r²SCAN gives the carbon-carbon pair (C_Si–C_Si) in β-Si3N4 (charge -4, C1 but nearly Cs symmetry, local vibrational mode: the 3rd highest of 5 found about its light atoms) (remark: the structure may be metastable in r2SCAN; further local modes may be missing; may lie within the host's longitudinal optical band) a harmonic frequency of 1178 cm-1 and a harmonic wavenumber for ¹²C → ¹³C isotopic substitution at both C sites of the defect of 1153 cm-1.
transition-state theory on HSE06-D3(BJ)//r2SCAN+rVV10 gives the reaction Ru(tmm)(CO)3 → Ru(tmm)(CO)2* + CO (Ru(tmm)(CO)3 = tricarbonyl(trimethylenemethane)ruthenium) at a full inhibitor layer of 1,3-dimethylimidazol-2-ylidene (bound by IMe + H* → C5H9N2*; 0.7 per nm²) on methylated amorphous SiO2 (a model of SiOCH), with 2.8 Si-CH3 and 1.4 OH per nm² (1.45 nm² cell, gas at 10 Pa) (remark: not checked against measurements; an unconfirmed saddle; one patch of a glass that a learned potential made; the slab may have a lower form; with estimated vibrations) an Arrhenius activation energy of the reaction from the adsorbed state at 250 °C of 1.69 eV, a log10(k/s⁻¹) from the adsorbed state at 250 °C of -3.2, a log10(k_rev/s⁻¹) at 250 °C of 8.3 and a decadic logarithm of the reaction probability per incident molecule at 250 °C of -16.2.
optB88-vdW//rev-vdW-DF2 gives AlClI2* dissociation to AlI2* + Cl* on the IrAl(110) surface exposing both Al and Ir (remark: this method puts whole depositions too far uphill) a reaction energy with each species adsorbed separately of 0.80 eV.
r²SCAN gives the recoil ejection of Cl from the surface of initially bare TiN(100), then modified (N replaced by 3 Cl: 1.4 per nm²) (Cl bonded to 4 Ti atoms of the slab and 0.95 Å lower than the highest atom, initial velocity along the outward normal, 0.71 nm² supercell, T = 0 K) a mean length of its Cl-Ti bonds to the surface (before the kick) of 2.72 Å, a Bader charge on the kicked Cl atom before the kick of -0.76 e and an average QTAIM charge of the Ti atoms directly bonded to it before the impulse of 1.68 e.